Calculated properties

## Na₃BrI₂ (Cm), P1 order
PET-OMat-S (machine-learned potential) results
isotropic shear modulus μ (Hill approximation): 2.10 GPa
isotropic Young's modulus in the Voigt–Reuss–Hill (VRH) scheme: 5.95 GPa
highest Γ-point phonon frequency of the simulation cell: 166.1 cm^-1
total energy with respect to the Imm2-ordered phase: 1.675 meV atom⁻¹
Hill-averaged Poisson ratio: 0.414
polycrystalline longitudinal sound velocity: 2.344 km s⁻¹

## Mo2W2PdPt7 (Pmm2), -1.5% biaxial strain in the (001) plane
BEEF-vdW results
density of states N(E) averaged over approximately E_F ± 0.4 eV: 0.567 states/eV per atom